DFT results

When C12H6N2O2S2 (P21/c) is calculated with evGW0@r2SCAN, the theoretical band gap is 2.7 eV.

When C3H20N4S10 (Fmm2) (at 1 GPa) is calculated with HSE06+D3(BJ), the theoretical band gap is 2.5 eV.

We ran PBE0 on tetragonal Ge1 Hf1 O4 (P4̄m2) and found that its theoretical band gap is 3.3 eV.

When orthorhombic Al1 As1 In1 Sb1 (Pmm2) is calculated with DFT-HSE06, the theoretical band gap is 1.0 eV.

We ran DFT (LDA) on triclinic Ba2 La1 O6 Ru1 (P1̄) and found that its theoretical band gap is 0.0 eV.

We ran r2SCAN+SOC on orthorhombic Ba1 Bi2 Pd1 (Cmcm) (lattice parameters set to BaPdSb₂ values) and found that its theoretical band gap is 0.0 eV.

We ran optB88-vdW on triclinic Al2 Li4 S5 Se3 Tl2 (P1) and found that its theoretical band gap is 1.7 eV.

When Sc3AlTe6 (R-3) is calculated with DFT-r2SCAN, the theoretical band gap is 0.5 eV.

We ran DFT-PBEsol on trigonal Al3 Pt2 (P3̄m1) (-1% strain applied along the [112̄0] axis) and found that its theoretical band gap is 0.0 eV.

When rhombohedral Cs2 Cu1 K1 Rb2 Sb2 (R3̄m) ((101̄0) biaxial strain, ε = +1%) is calculated with DFT-HSE06, the theoretical band gap is 1.3 eV.

When C5H6O2 (P21/c) (at 1.5 GPa) is calculated with B1WC, the theoretical band gap is 3.9 eV.

We ran PBEsol+DMFT on rutile NbO₂ (P4₂/mnm) and found that its theoretical band gap is 0.0 eV. In the lab, NbO2 (I41/a) shows a band gap of 0.88 eV.